triclinic HfSe2BrCl (P1) by r²SCAN (remark: doubtful: it includes the strain energy of another functional's geometry) -> energy of mixing from HfSe2Cl2 and HfSe2Br2 in the P-1 structure 3.478 meV/atom